First-principles data

PET-OMat-S (machine-learned potential) predicts that Zn₄SSe₂Te (space group P4̄m2) has an elastic stiffness coefficient c44 of 35.32 GPa, a Poisson's ratio from the Hill-averaged bulk and shear moduli of 0.289, a speed of sound (longitudinal, polycrystalline) of 4.248 km s⁻¹, a polycrystalline transverse sound velocity of 2.313 km s⁻¹ and a θD from the mean sound velocity of 265.9 K. In experiments on NaHSe (phase not stated), the formation enthalpy is -0.402 eV/atom (298 K). r2SCAN meta-GGA predicts that NaHSe (space group R3m) has a formation energy per atom of -0.71 eV per atom. r2SCAN meta-GGA gives KAlGeO4 (space group I-4) (on the lattice of KAlSiO4) a calculated band gap of 5.02 eV. DFT (PBEsol) gives AgCdVSO3 (space group P1) (on the lattice of AgZnVSO3) a lowest ω_opt(Γ) (< 0 if imaginary) of 41.98 1/cm. RPA@r²SCAN predicts that TaRbSe₂ (space group P6̄m2) has a formation energy per atom of -1.05 eV per atom. r²SCAN+D3(BJ)-ATM gives ZnRh₅ (space group P4/mmm) a density of states N(E) averaged over approximately EF ± 0.4 eV of 1.179 states/eV per atom. HSE06 hybrid DFT predicts that hexagonal MoP has a density of states N(E) averaged over approximately EF ± 0.4 eV of 0.313 states/eV per atom. HSE06 hybrid DFT predicts that Ga₃BP₄ (space group P4̄m2) (+0.75% biaxial strain in the (001) plane) has a unit cell dimension a of 3.696 angstrom, a lattice parameter c of 10.63 angstrom, a mass density of 3.933 g/cm3, an average nearest-neighbor distance of 2.252 angstrom, a shortest Ga–neighbor distance in the first coordination shell of 2.326 angstrom and a maximum distance from Ga to its first-shell neighbors of 2.338 angstrom. DFT (PBEsol) predicts that NbTiN (space group P4/nmm) (remark: without LO-TO splitting) has a top zone-centre optical mode of 608 1/cm. DFT (PBEsol) gives SnCdTe₂ (space group R3̄m) a mean atomic volume of 28.9 Å3/atom. r²SCAN+D3(BJ) gives 1T-PtS₂ (+1.5% biaxial strain in the (10-10) plane) a lowest ω_opt(Γ) (< 0 if imaginary) of 301.2 1/cm. DFT (PBEsol) gives hexagonal ZrO (space group P-62m) a density of states N(E) averaged over approximately EF ± 0.4 eV of 0.109 states/eV per atom. DFT (PBEsol) predicts that B₅N₂P₂As (space group I4̄m2) (at 7.5 GPa) has a lowest ω_opt(Γ) (< 0 if imaginary) of 172.2 1/cm. r2SCAN meta-GGA gives Al3InS6 (space group Cm) (+2% biaxial strain in the (001) plane) a maximum distance from Al to its first-shell neighbors of 2.339 angstrom and an ε⊥ (normal to the (001) plane) of -0.862 %. MS-B86bl gives NbHf₂C₃ (space group P3̄m1) (+1.6% uniaxial strain along [0001]) a mean atomic volume of 12.1 Å3/atom. DFT (PBEsol) gives AlGaIn₂N₄ (space group P3m1) a mean atomic volume of 13.1 Å3/atom.